AlMe2Cl adsorbed on bare rutile TiO2(110), coverage 0.87 per nm², intact by rev-vdW-DF2//r2SCAN+rVV10 (remark: not checked against measurements; depends on the slab's thickness) → adsorption energy referenced to ½ [Me2AlCl]2 -1.17 eV
InGaZnO4 (amorphous, quench rate = 270 K/ps), O atom (bonded to 3 In and 1 Zn at 1.98 to 2.35 Å), quenched structure 2, no defects by HSE06 on r2SCAN geometries (remark: such values missed their lab check; a learned potential made the glass) → ¹⁷O QCC (C_Q) 2.93 MHz
amorphous In-Ga-Zn oxide (In:Ga:Zn = 5:1:3), O atom (bonded to 3 In and 1 Zn; to 2 In and 1 Zn without the defect; 3.92 Å from the defect) at interstitial H (charge -1; as a hydroxyl; nearest metals Zn at 2.4 Å, In at 2.6 Å, In at 2.7 Å, In at 2.7 Å and In at 2.8 Å) by r²SCAN (remark: such values missed their lab check; a learned potential made the glass; it may ionize in a larger cell; metals trap two of the electrons, and in HSE06 such forms are almost never as stable as charge +1; the sign means little, as η is near 1) → ¹⁷O QCC (C_Q) 1.91 MHz, ηQ 0.97
wurtzite Al0.75Sc0.25N carrying Hf on the cation sublattice at 8.33% site occupancy and C on the anion sublattice at 8.33% site occupancy, unstressed, disorder represented by a single Al32Sc12Hf4C4N44 quasirandom cell by HSE06 (remark: the same calculation in r2SCAN+rVV10 missed its lab check) → high-frequency dielectric constant perpendicular to the c axis 5.04, ε∞ (E ∥ c) 5.44